DFT results

| Crystal | Space group | Theory | Total energy with respect to the R3̄m-ordered phase [meV/atom] |
|---|---|---|---|
| SnGeSe₂ | Fd3̄m | PET-OMAD-S (machine-learned potential) | 0.403 |
| Sc₂AsSb | Imma | DFT-PBEsol | 25.83 |